Crystal; Symmetry; Case; Theory; Remark; Theoretical band gap E_g [eV]; lab value
Mg2Cd2ZnTe5; R3m; +2.25% shear strain between [0001] and [1-100]; HSE06; -; 2.03; -
MgSbS; Pmn2_1; -; HSE06; -; 0.00; -
CdHgZn2Te4; P-42m; -; r2SCANh; -; 1.31; -
LaTeI; P4/nmm; -; HSE06; -; 1.23; -
ZnHgSeTe; P3m1; -1.5% biaxial strain in the (001) plane; B1WC; -; 0.41; -
NbCuNi6; Cmmm; -; PBEsol+SOC; -; 0.00; -
TiSi2C3; P3m1; -; TASK; -; 1.38; -
MoPt3; Pmmn; -; optPBE-vdW; -; 0.00; -
CuGaSTe; I2_12_12_1; -; AM05; -; 0.32; -
zincblende MnTe; -; -; HSE06; not the ground state; 1.68; MnTe (zincblende, F-43m): band gap = 3.2 eV (film)
Ba4SbCl5; Immm; -; vdW-DF-C09; -; 1.40; -
CaVO2; R-3m; -; LAK; not the ground state; 0.67; -